Simulation summary

Ag4CuAl5 (P-6m2)
functional: MACE-MPA-0 (machine-learned potential)
elastic constant C44: 26.51 GPa
Poisson's ratio (Hill average): 0.344
longitudinal speed of sound in a polycrystal: 4.260 km/s
transverse speed of sound in a polycrystal: 2.078 km/s
elastic Debye temperature: 274.8 K

CuHgGaTe3 (Cm)
functional: PBEsol
energy of formation: -0.2 eV/atom

tetragonal Ir7Ag (P4/mmm), (110) plane strained biaxially by -1%
functional: PET-OMat-S (machine-learned potential)
energy relative to the unstrained cell: 4.285 meV/atom
mean in-plane stress, positive in tension: -4.723 GPa

ScAg3As2O8 (C2/m)
functional: MACE-MPA-0 (machine-learned potential)
volume: 14 Å³/atom

MgAg2TiS4 (I-42m)
functional: PBEsol
mean electron mass: 1.17 m_e

trigonal AlK2F6 (P-3m1)
functional: HSE06
remark: doubtful: the run may have ended in a false, metastable or unconverged electronic or spin state; without LO-TO splitting
top optical phonon: 576 cm-1

Cs2CaCd2S4 (C2/m), +2.4% uniaxial strain along [100], other dimensions held
functional: HISS+SOC
calculated band gap: 3.4 eV

monoclinic AlZn2 (C2/m), same cell size and shape as Au2Al
functional: r²SCAN+SOC
density of states within about 0.2 eV of the Fermi level: 0.330 states/eV per atom

monoclinic Ti3Se2S4 (C2/m), under an applied pressure of 4 GPa
functional: r²SCAN+D3(BJ)
remark: without LO-TO splitting
top optical phonon: 389 cm-1

orthorhombic Au2NaCsF8 (Imm2)
functional: PBEsol
hole mass (harmonic mean over directions): 3.549 m_e

triclinic Sn2CdMgP2As2 (P1), uniaxially strained by +1.5% along [100]
functional: HSE06
lattice constant a: 6.109 Å
lattice constant b: 5.990 Å
lattice constant c: 7.212 Å
density: 4.560 g/cm³
mean distance to the nearest neighbour: 2.557 Å
shortest distance from Cd to its first shell of neighbours: 2.584 Å

rhombohedral AgBa2NaBr6 (R3), under an applied pressure of 2 GPa
functional: r2SCAN
lowest optical phonon at the zone centre (negative if imaginary): 14.78 cm⁻¹
mean electronic relative permittivity: 3.510
long-wavelength refractive index (mean over directions): 1.874
birefringence (extraordinary less ordinary index): -0.049

orthorhombic Al2Ga3AsSb4 (Imm2), uniaxially strained by -1.5% along [010]
functional: r²SCAN-L
volume: 28 Å³/atom

C15 Cr2Nb, uniaxially strained by +2.4% along [110]
functional: PET-OMat-S (machine-learned potential)
energy relative to the unstrained cell: 3.998 meV/atom
uniaxial stress, positive in tension: 3.895 GPa

tetragonal Pt4Nb3 (I4/mmm)
functional: HISS
density of states within about 0.2 eV of the Fermi level: 0.378 states/eV per atom

tetragonal Al2Ir3V (P4/mmm)
functional: r²SCAN+D3(BJ)-ATM
density of states within about 0.4 eV of the Fermi level: 0.415 states/eV per atom

triclinic AgCaI5Br (P1)
functional: PET-OMAD-S (machine-learned potential)
lowest optical phonon at the zone centre (negative if imaginary): 24.68 cm⁻¹

Ta2NbB6 (P6/mmm)
functional: SevenNet-0 (machine-learned potential)
remark: without LO-TO splitting
top optical phonon: 859 cm-1

V2IrC (R-3m)
functional: PBEsol+DMFT
calculated band gap: 0.0 eV

cubic Sn2Zn (Fm-3m)
functional: AM05
Drude plasma energy (mean over directions): 7.422 eV
resistivity times mean free path, ρλ (mean over directions): 10.82 10⁻¹⁶ Ω m²

Na2AgCuTe2 (P-6m2)
functional: HSE06
calculated smallest direct gap: 1.186 eV

orthorhombic TlKSeS (Ima2)
functional: LDA
remark: doubtful: it includes the strain energy of another functional's geometry
energy of mixing from KTlSe2 and KTlS2 in the I4/mcm structure: 5.705 meV/atom

monoclinic ZnBeI2Br2 (C2)
functional: SevenNet-l3i5+D3(BJ) (machine-learned potential)
bulk modulus: 10 GPa

rhombohedral Ga2BiLaO6 (R3)
functional: CAM-B3LYP+SOC
calculated smallest direct gap: 6.816 eV
shear modulus (Hill average): 69.71 GPa
Young's modulus (Hill average): 180.2 GPa
elastic constant C11: 291.3 GPa
elastic constant C12: 135.5 GPa
elastic constant C13: 65.61 GPa

tetragonal B2NSb (I-42d)
functional: PET-MAD-S 1.6 (machine-learned potential)
volume: 11 Å³/atom

chalcopyrite magnesium silicon diphosphide, under an applied pressure of 1 GPa
functional: PET-OMAD-S (machine-learned potential)
mean lattice thermal conductivity at 300 K: 14.72 W/(m K)
lattice thermal conductivity across the c axis at 300 K: 15.21 W/(m K)
lattice thermal conductivity along the c axis at 300 K: 13.73 W/(m K)
mean lattice thermal conductivity at 300 K with a single isotope of each element: 14.98 W/(m K)

tetragonal ZnCaO2 (P4/mmm)
functional: PBEsol
shear modulus (Hill average): 79.39 GPa
Young's modulus (Hill average): 200.0 GPa
highest zone-centre vibration of the computed cell: 504.9 cm⁻¹
Poisson's ratio (Hill average): 0.259
longitudinal speed of sound in a polycrystal: 7.091 km/s
transverse speed of sound in a polycrystal: 4.042 km/s

half-Heusler RhHfAs (F-43m)
functional: HSE06
volume: 18 Å³/atom

monoclinic Cu2SbPS8 (C2)
functional: HSE06+D3(BJ)
hole mass (harmonic mean over directions): 1.131 m_e
shear modulus (Hill average): 8.94 GPa
Young's modulus (Hill average): 23.44 GPa
highest zone-centre vibration of the computed cell: 633.9 cm⁻¹
energy of mixing from CuPS4 and CuSbS4 in the P-1 structure: -1.284 meV/atom
Poisson's ratio (Hill average): 0.312

orthorhombic Al3Fe5Mn (Fmm2)
functional: PBEsol
remark: doubtful
Poisson's ratio (Hill average): 0.288
longitudinal speed of sound in a polycrystal: 6.633 km/s
transverse speed of sound in a polycrystal: 3.617 km/s
elastic Debye temperature: 536.1 K

tetragonal TiBa3Se5 (I4/mcm)
functional: PBEsol
volume: 29 Å³/atom

tetragonal Ti2ZrLuP2 (I4mm)
functional: OFR2
density of states within about 0.2 eV of the Fermi level: 0.704 states/eV per atom